We ran r2SCAN+rVV10 with HSE06 band edges on Fm-3m CaSe(100) on F-43m LiZnP(110) and found that its valence offset (film less substrate) is -0.738 eV and its conduction offset (film less substrate) is 0.257 eV. When orthorhombic Ti3ZnN (space group Cmcm) is calculated with r²SCAN, the net moment is 0.00 μB per atom. We ran r2SCAN with HSE06 band edges on a PdGe/Ge(111) Schottky contact and found that its electron barrier is 0.688 eV and its hole barrier is -0.0355 eV. We ran r2SCAN+rVV10 on TiC(100) covered by Co2Al9(001) and found that its work of separation is 2.78 J/m², its shortest distance across is 2.00 Å and its contact potential is -0.485 eV. When MgPd(100) on BiOBr(001) is calculated with r2SCAN+rVV10 with HSE06 band edges (remark: this method failed a lab check: a barrier's change between two metals on one substrate), the electron barrier is -0.480 eV and the hole barrier is 3.27 eV. We ran r2SCAN+rVV10 on YPt2(110) covered by Co2FeSi(110) and found that its work of separation is 3.34 J/m², its shortest distance across is 2.39 Å and its contact potential is 0.618 eV. We ran r2SCAN+rVV10 on Pr2O2Te(101) covered by TiO2(110) (P4_2/mnm) and found that its work of separation is 0.839 J/m², its shortest distance across is 2.47 Å and its interface dipole is 1.84 eV. We ran HSE06 + spin-orbit coupling on the InAs/InAlAs (In content 62.5%) heterojunction (substrate: InAs(001)) and found that its electron barrier from the first layer into the second is 0.471 eV, its hole barrier from the first layer into the second is 0.0742 eV, its calculated first layer's gap is 0.300 eV and its calculated second layer's gap is 0.845 eV.